When a complex of a silicon vacancy and a boron dopant on a carbon site in 4H-SiC (space group P6₃mc, #186) (hk configuration, Si(h) and C(k) sites, total magnetic moment 0 μ_B for q = +3 and 1 μ_B for q = +2) is calculated with DD-r²SCAN (remark: it has rearranged away from the named sites; the spin is unsure; may be a broken-symmetry spin state; one charge is never the lowest (negative U); such values missed their lab check), the Franck–Condon shift dFC in charge state +3, from the geometry of charge state +2 is 0.40 eV, the Huang–Rhys factor S for relaxation in charge state +3 from the geometry of charge state +2 is 6.3, the effective phonon frequency ħΩ for charge state +3 in the +3/+2 configuration coordinate diagram is 56 meV, the Franck–Condon shift dFC in charge state +2, from the geometry of charge state +3 is 0.34 eV, the Huang–Rhys factor S for relaxation in charge state +2 from the geometry of charge state +3 is 5.5 and the effective phonon frequency ħΩ for charge state +2 in the +3/+2 configuration coordinate diagram is 53 meV.